Task: estimate the r2SCAN on HSE06 geometries result for the nitrogen-manganese pair (N$_\text{i}$–Mn$_\text{Ga}$) in wurtzite GaN [P6$_3$mc] (charge -1, spin 2, about Cs symmetry, nucleus: Ga with 4 N at 1.89 to 1.96 Å, 3.21 Å from the atom with the most spin, mean of 2 alike).
Answer: ⁶⁹Ga quadrupolar coupling constant C$_Q$ -13.7 MHz and integrated spin magnetization in the atom's Voronoi volume 0.008 electrons

Task: estimate the DD-PBE0 on HSE06 geometries result for Ca on Ga's site next to Ge on Ga's site in beta-Ga2O3 [C2/m] (charge +1, spin 1/2, on the Ga site with 4 O at a mean 1.84 Å and the Ga site with 6 O at a mean 2.00 Å, about C1 symmetry, nucleus: Ga with 4 O at 1.81 to 1.91 Å, 1.91 Å from the atom with the most spin).
Answer: ⁶⁹Ga quadrupolar coupling constant C$_Q$ 37.8 MHz and integrated spin magnetization in the atom's Voronoi volume -0.005 electrons